DFT results

## additional F atom in a-Ti47N33O20, in one cell, at the highest saddle of the easiest endless path, with nearby atoms Ti 1.93, Ti 1.98, Ti 2.41 Å away, without zero-point energy
PBEsol on rescaled r2SCAN geometries results
remark: not checked against measurements; for H in metallic glasses such barriers are mostly above the measured ones; a learned potential made the glass
activation energy of permeation (per atom, from F2 gas): -2.13 eV

## additional F atom in a-W4N, in one cell, at the highest saddle of the easiest endless path, with nearby atoms W 2.03, W 2.11, W 2.12, W 2.58 Å away, without zero-point energy
PBEsol on rescaled r2SCAN geometries results
remark: not checked against measurements; a cell of the glass isn't fully settled; the settled glass's own saddles weren't calculated, which makes the barrier unsure; for H in metallic glasses such barriers are mostly above the measured ones; a learned potential made the glass
activation energy of permeation (per atom, from F2 gas): 0.10 eV
activation energy of diffusion: 2.63 eV

## additional O atom in a-Ti42C17N41, in one cell, at the highest saddle of the easiest endless path, with nearby atoms Ti 1.85, Ti 2.02, Ti 2.12 Å away, without zero-point energy
DFT-r2SCAN results
remark: not checked against measurements; an unconverged hop may be higher; for H in metallic glasses such barriers are mostly above the measured ones; a learned potential made the glass
activation energy of permeation (per atom, from triplet O2 gas): -0.63 eV

## additional N atom in a-Ti35Al15N50, in one cell, at the highest saddle of the easiest endless path, with nearby atoms Ti 1.81, Ti 1.98, Ti 2.23 Å away, without zero-point energy
DFT-r2SCAN results
remark: not checked against measurements; exchange with the host's own atoms wasn't searched, and may be easier; for H in metallic glasses such barriers are mostly above the measured ones; a learned potential made the glass
activation energy of permeation (per atom, from N2 gas): 1.12 eV
activation energy of diffusion: 3.28 eV

## an extra S atom in amorphous Ti37Al27C36, in one cell, at the highest saddle of the easiest endless path, with nearby atoms Al 2.23, Al 2.33, Al 2.36, Ti 2.39, Ti 2.66 Å away, without zero-point energy
DFT-r2SCAN results
remark: not checked against measurements; for H in metallic glasses such barriers are mostly above the measured ones; a learned potential made the glass
activation energy of permeation (per atom, from triplet S2 gas): 0.04 eV

## an extra O atom in amorphous TaB2, in one cell, at the highest saddle of the easiest endless path, with nearby atoms Ta 1.86, Ta 1.95, B 2.19 Å away, without zero-point energy
PBEsol on rescaled r2SCAN geometries results
remark: not checked against measurements; one hop may have a higher saddle; for H in metallic glasses such barriers are mostly above the measured ones; a learned potential made the glass
activation energy of permeation (per atom, from triplet O2 gas): 1.21 eV
activation energy of diffusion: 3.88 eV

## additional S atom in a-Ta4N5, in one cell, at the highest saddle of the easiest endless path, with nearby atoms N 1.96, Ta 2.40, Ta 2.46, Ta 2.47, Ta 2.76 Å away, without zero-point energy
DFT-r2SCAN results
remark: not checked against measurements; for H in metallic glasses such barriers are mostly above the measured ones; a learned potential made the glass
activation energy of permeation (per atom, from triplet S2 gas): 2.49 eV

## additional He atom in a-Ti35Al15N50, in one cell, at the highest saddle of the easiest endless path, with nearby atoms N 1.95, N 2.04, Ti 2.18, Ti 2.27, Ti 2.60 Å away, without zero-point energy
PBEsol on rescaled r2SCAN geometries results
remark: not checked against measurements; for H in metallic glasses such barriers are mostly above the measured ones; a learned potential made the glass
activation energy of permeation (per atom, from He gas): 2.60 eV

## an extra O atom in amorphous ZrB2, in one cell, at the highest saddle of the easiest endless path, with nearby atoms B 1.49, Zr 2.08, Zr 2.11, Zr 2.15 Å away, without zero-point energy
RPBE on rescaled r2SCAN geometries results
remark: not checked against measurements; for H in metallic glasses such barriers are mostly above the measured ones; a learned potential made the glass
activation energy of permeation (per atom, from triplet O2 gas): -0.68 eV

## additional N atom in a-Ru80P20, mean over cells, without zero-point energy
DFT-r2SCAN results
remark: not checked against measurements; for H in metallic glasses such barriers are mostly above the measured ones; a learned potential made the glass
activation energy of permeation (per atom, from N2 gas): 1.75 eV
activation energy of diffusion: 1.33 eV

## an extra B atom in amorphous Ta4N5, in one cell, at the highest saddle of the easiest endless path, with nearby atoms N 1.44, N 1.55, Ta 2.41, Ta 2.47, Ta 2.71 Å away, without zero-point energy
RPBE on rescaled r2SCAN geometries results
remark: not checked against measurements; for H in metallic glasses such barriers are mostly above the measured ones; a learned potential made the glass
activation energy of permeation (per atom, from α-rhombohedral B): 2.09 eV

## additional H atom in a-Ti42C17N41, in one cell, at the highest saddle of the easiest endless path, with nearby atoms C 1.43, C 1.52, Ti 1.87, Ti 1.95 Å away, without zero-point energy
RPBE on rescaled r2SCAN geometries results
remark: not checked against measurements; for H in metallic glasses such barriers are mostly above the measured ones; a learned potential made the glass
activation energy of permeation (per atom, from H2 gas): 1.25 eV
activation energy of diffusion: 1.54 eV